Calculated properties

- electron-induced heterolytic cleavage of gas-phase B(SiH3) into the B cation and the SiH3 anion: PBE0-D3(BJ)//ωB97X-D3(BJ) (remark: not checked against measurements; a structure keeps a stray imaginary mode) thermochemical threshold E_th(0 K) 9.80 eV